DFT results

| crystal | space group | system | functional | remark | formation energy [eV] |
|---|---|---|---|---|---|
| orthorhombic Y₂PtSi₃ | #69 | neutral yttrium-site vacancy (V_Y) (next to 4 Pt and 8 Si), 24 atoms per supercell, pure elements as reference | GGA-PBEsol | - | 4.46 |
| tetragonal La₄Cu₄O₄SSe₃ | #99 | neutral copper-site vacancy (V_Cu), 32 atoms per supercell, pure elements as reference | HSE | doubtful: it includes the strain energy of another functional's geometry | 1.00 |
| PbFCl-type calcium hydride chloride | #129 | neutral calcium-site vacancy (V_Ca), 48 atoms per supercell, pure elements as reference | r²SCAN | - | 8.42 |
| Ti2NbAl9 | I4/mmm | neutral Al-on-Nb antisite, 48-atom cell, from the pure elements | optB88-vdW | doubtful: it includes the strain energy of another functional's geometry | 2.22 |
| cubic Co₄B₆O₁₃ | #217 | neutral interstitial copper atom (Cuᵢ), 46 atoms per supercell, pure elements as reference | HSE | not the ground state; doubtful: it includes the strain energy of another functional's geometry | 3.07 |
| tetragonal La₂Pt₄GeSi₃ | #115 | neutral antisite platinum on the silicon sublattice (Pt_Si) (5-fold site), 30 atoms per supercell, pure elements as reference | PET-OMat-S (machine-learned potential) | - | 1.03 |
| Sr2IrPt3Al4 | P-4m2 | neutral Sr vacancy, 30-atom cell, from the pure elements | PET-OMAD-S (machine-learned potential) | - | 3.16 |
| trigonal TaSn₂S₂Se₄ | #156 | neutral tantalum-site vacancy (V_Ta), 36 atoms per supercell, pure elements as reference | PET-OMat-S (machine-learned potential) | doubtful: it includes the strain energy of another functional's geometry | 2.87 |
| monoclinic Sc₄Al₃N₇ | #8 | neutral scandium-site vacancy (V_Sc) (site 1 of 4), 42 atoms per supercell, pure elements as reference | r²SCAN | - | 9.42 |
| rhombohedral Al₇P₃As₄ | #160 | neutral antisite aluminum on the arsenic sublattice (Al_As) (site 2 of 4), 56 atoms per supercell, pure elements as reference | HSE | doubtful: it includes the strain energy of another functional's geometry | 4.07 |
| monoclinic Rh₃PtTe₈ | #12 | neutral rhodium-site vacancy (V_Rh) (site 1 of 2), 36 atoms per supercell, pure elements as reference | PET-OMat-S (machine-learned potential) | doubtful: the cell, or its vacuum, may be too small for this result | 1.78 |
| Y2AgAl8 | P4/mmm | neutral Al vacancy (site 1 of 3), 33-atom cell, from the pure elements | mBEEF | doubtful: it includes the strain energy of another functional's geometry | 0.99 |
| tetragonal TiRh₅Zn₂ | #139 | neutral antisite titanium on the zinc sublattice (Ti_Zn), 32 atoms per supercell, pure elements as reference | GGA-PBEsol | - | -1.13 |
| monoclinic PbCd₅S₆ | #6 | neutral cadmium-site vacancy (V_Cd) (site 3 of 5), 24 atoms per supercell, pure elements as reference | r2SCAN+SOC | doubtful: it includes the strain energy of another functional's geometry | 3.53 |
| hexagonal ScAuAl | #190 | neutral antisite aluminum on the scandium sublattice (Al_Sc), 36 atoms per supercell, pure elements as reference | r²SCAN | doubtful: it includes the strain energy of another functional's geometry | 1.48 |
| rhombohedral BaSr₂Cu | #160 | neutral copper-site vacancy (V_Cu), 28 atoms per supercell, pure elements as reference | PET-MAD-S 1.6 (machine-learned potential) | - | -0.24 |